Computed values

LDA predicts that the zirconium tantalum silicide ZrTaSi₂ in Pmm2, #25 (remark: doubtful: it includes the strain energy of another functional's geometry) has a formation energy of -0.41 eV per atom. SevenNet-l3i5 (machine-learned potential) gives Pb3Ti2O7 in I4/mmm a formation energy of -2.06 eV per atom. AM05 gives Ga₃Al₄PAs₆ in Cm, #8 (remark: doubtful: it includes the strain energy of another functional's geometry) a formation energy of -0.40 eV per atom. PBEsol gives the gallium aluminum nitride GaAlN₂ in P3m1, #156 a formation energy of -1.07 eV per atom. PBE predicts that the niobium sulfide Nb₂S₅ in C2/m, #12 has a formation energy of -0.66 eV per atom. rev-vdW-DF2 gives W₂V₂SeTe₇ in P3m1, #156 a formation energy of -0.22 eV per atom. r2SCAN gives the yttrium scandium aluminum nitride YScAlN₃ in Imm2, #44 (remark: doubtful: it includes the strain energy of another functional's geometry) a formation energy of -1.68 eV per atom. LDA predicts that Ge₂In₂STe₄ in Cm, #8 has a formation energy of -0.18 eV per atom. PBEsol gives Hg₃SeTe₂ in C222, #21 a formation energy of -0.16 eV per atom. PBE predicts that the magnesium zirconium tin oxide Mg₃ZrSn₂O₉ in P3̄m1, #164 has a formation energy of -1.89 eV per atom. TPSS predicts that IrCoSi2 in P4/mmm has a formation energy of -0.43 eV per atom. LDA gives MgZnGe₄O₁₀ in Amm2, #38 a formation energy of -2.09 eV per atom. PBE gives NaHMn₂O₅ in Cm, #8 (remark: not the ground state) a formation energy of -1.48 eV per atom. PET-OMAD-S (machine-learned potential) gives Cd5SSe2Te2 in R3m a formation energy of -0.48 eV per atom. rev-vdW-DF2 predicts that Cd6SSe2Te3 in C2/m (remark: doubtful: it includes the strain energy of another functional's geometry) has a formation energy of -0.37 eV per atom. MACE-MPA-0 (machine-learned potential) predicts that Zn₃PBi in Pmm2, #25 has a formation energy of 0.04 eV per atom. LDA gives Au₅HBr₄ in I4/mmm, #139 (remark: doubtful: it includes the strain energy of another functional's geometry) a formation energy of -0.07 eV per atom. MACE-MPA-0 (machine-learned potential) gives InAlN2 in P3m1 a formation energy of -0.60 eV per atom. PBE gives TiMoTe₂Se₂ in P6̄m2, #187 (remark: doubtful: it includes the strain energy of another functional's geometry) a formation energy of -0.60 eV per atom. PBE predicts that GaAl in Cmmm (remark: doubtful: it includes the strain energy of another functional's geometry) has a formation energy of 0.03 eV per atom. PBEsol gives NbCo2Ni in P4/mmm a formation energy of -0.25 eV per atom. revPBE+D3(BJ) predicts that Hg₄ZnSeTe₄ in R3m, #160 has a formation energy of -0.11 eV per atom. PBE gives the lithium tungsten oxide Li₄WO₄ in I4/m, #87 a formation energy of -1.95 eV per atom. PBE predicts that VWO5 in I4mm has a formation energy of -2.14 eV per atom. SevenNet-l3i5 (machine-learned potential) predicts that Ga₂PAs in Pm, #6 (Pm-type order, 56% pairs of dissimilar atoms) has a formation energy of -0.38 eV per atom. LDA gives ZrHfN2 in P4/mmm a formation energy of -2.41 eV per atom. TPSS gives the hafnium vanadium nitride Hf₂VN₃ in P2/m, #10 (remark: doubtful: it includes the strain energy of another functional's geometry) a formation energy of -1.57 eV per atom. PBEsol gives TaW₄ intermetallic in Fmmm, #69 (remark: doubtful: it includes the strain energy of another functional's geometry) a formation energy of -0.04 eV per atom. TPSS predicts that NbAg in Pmma (remark: doubtful: it includes the strain energy of another functional's geometry) has a formation energy of 0.26 eV per atom. r2SCAN+D3(BJ) predicts that TiReS₂Te₂ in P6̄m2, #187 (remark: doubtful: it includes the strain energy of another functional's geometry) has a formation energy of -0.45 eV per atom. PBEsol predicts that PtNiGeSi in Pmn2₁, #31 has a formation energy of -0.55 eV per atom. PET-OMAD-S (machine-learned potential) gives Pb3MgSnS5 in I4mm a formation energy of -0.68 eV per atom.